Compound	Symmetry	Functional	Field gradient Vzz (Pd) [×10²¹ V/m²]	Field gradient's asymmetry (Pd)	Quadrupole coupling size (Pd) [MHz]	Highest NQR line (Pd) [MHz]	Field gradient Vzz (Sb) [×10²¹ V/m²]	Field gradient's asymmetry (Sb)
PrPdSb	P63/mmc	r²SCAN	11.6	0.00	185	55.6	-7.88	0.00